Calculated properties

Fe3Ir (space group No. 123) was studied in mBEEF, where its density of states within about 0.4 eV of the Fermi level equals 0.547 states/eV per atom, its spin polarisation near the Fermi level equals -30.10 % and its largest spin moment on one atom equals 2.983 μB.